DFT results

PBE0-D3(BJ)/SMD//B3LYP-D4 run on aqueous-phase reaction of F⁻ with SiF3-SiH2OH (Si cluster model) that breaks the Si-Si bond, 3 additional explicit water molecules, 1 M etchant, associative pathway, not the lowest path found (remark: this method missed its lab check) finished: Gibbs energy of activation at 25 °C taken as the largest increase from the reactants or any preceding minimum = 95.7 kJ/mol